Crystal  Space group  Case  Theory  Remark  Defect formation energy [eV]
Ba2Cu4SnSb3  P-4m2, No. 115  B_i^{×} center, relative to the pure elements, supercell of 30 atoms  r²SCAN+D3(BJ)-ATM  -  2.36
Cd5Se4Te  I-4, No. 82  v_Cd^{×} center (next to 4 Se), relative to the pure elements, supercell of 30 atoms  LDA  doubtful: it includes the strain energy of another functional's geometry  3.43
TiNbPdZn  P4mm, No. 99  O_i^{×} center, relative to the pure elements, supercell of 32 atoms  PBEsol  -  -4.56
Ti2Ge  P4/nmm, No. 129  H_i^{×} center, supercell of 24 atoms, under titanium-rich conditions  optB86b-vdW  doubtful: it includes the strain energy of another functional's geometry  -0.66
Y3Zr2N4  P-3m1, No. 164  v_N^{×} center (site 2 of 2), relative to the pure elements, supercell of 36 atoms  r2SCAN  -  4.17
ScCo2NiC  P4/mmm, No. 123  v_C^{×} center, relative to the pure elements, supercell of 30 atoms  PET-OMat-S (machine-learned potential)  -  -0.25
La4IrPdTe2  P2/m, No. 10  Pd_Te^{×} center (site 2 of 2), relative to the pure elements, supercell of 32 atoms  PET-OMat-S (machine-learned potential)  -  2.36
Rh5NiIn6  P2/m, No. 10  v_In^{×} center (next to 6 In, 1 Ni and 7 Rh), relative to the pure elements, supercell of 24 atoms  HSE06  doubtful: it includes the strain energy of another functional's geometry  2.29
Sn3Se4  R-3m, No. 166  O_i^{×} center, supercell of 28 atoms, under selenium-rich conditions  vdW-DF-C09  doubtful: it includes the strain energy of another functional's geometry  -0.02
Sc3MnAl3Si2  P31m, No. 157  v_Sc^{×} center, relative to the pure elements, supercell of 27 atoms  r²SCAN+rVV10  not the ground state  3.07
NiBi2O6  Pnnm, No. 58  v_O^{×} center (site 2 of 2), relative to the pure elements, supercell of 36 atoms  HSE06  doubtful: it includes the strain energy of another functional's geometry  -1.49
Pb5SnTe6  P2/m, No. 10  Te_Pb^{×} center (site 2 of 3), relative to the pure elements, supercell of 24 atoms  r²SCAN-L  doubtful: it includes the strain energy of another functional's geometry  2.16